DFT results

compound & symmetry & theory & density of states within about 0.4 eV of the Fermi level [states/eV per atom] \\
\hline
AuAgCu2 & Pmmm & hybrid DFT (HSE06) & 0.222 \\